First-principles data

1. N-decorated O vacancy near the interface of amorphous SiO$_2$ on amorphous InGaZnO$_4$, 1.2 Å into the amorphous InGaZnO4 from interface 2: HISS (remark: one site in one model; shallow levels aren't counted; the defect moves or rebonds away from this site; includes a wider rearrangement of the stack; a more oxidized form may be more stable; a charge that is stable in HSE06 wasn't tried in r2SCAN) preferred charge state for a Fermi level at the valence band top of amorphous InGaZnO$_4$ 5 e
2. an O vacancy with added N near the interface of amorphous Al2O3 on amorphous InGaZnO4, 2.5 Å into the amorphous InGaZnO4 from interface 2: TASK (remark: one site in one model; shallow levels aren't counted; the defect moves or rebonds away from this site; includes a wider rearrangement of the stack; a more oxidized form may be more stable) preferred charge state for a Fermi level at the valence band top of amorphous InGaZnO$_4$ 5 e